First-principles data

monoclinic Cs₂Se₂Cl [C2/m] / r2SCAN+rVV10 / interband ε_2 at 3 eV 2.0 / interband ε_2 at 5 eV 3.2
trigonal BaPb₂Cl₆ (barium lead chloride) [P-31m] / r2SCAN+rVV10 / average electron effective mass 0.76 m₀